Calculated properties

| Crystal | Space group | Functional | Computed least direct gap slope with log volume [eV] | Hydrostatic bulk modulus [GPa] |
|---|---|---|---|---|
| Na4P2Se6 | Cmce | r²SCAN+rVV10 | 1.01 | 21.0 |